DFT results

Formula, Symmetry, System, Functional, Remark, Result
ordered Hf₀.₅Zr₀.₅O₂, "Cmmm, orthorhombic", In replacing Zr, r²SCAN, -, unpaired electrons (charge 0) 1; unpaired electrons (charge -1) 0.0
baddeleyite (zirconium dioxide), -, Ag replacing Zr, r²SCAN, the spin is unsure, "unpaired electrons (charge +1) 0.0; unpaired electrons (charge 0) 1; unpaired electrons (charge -1) 0.0; unpaired electrons (charge -2) 1; unpaired electrons (charge -3) 0.0; local moment on the Ag atom (charge 0, in its PAW sphere) 0.31 μB"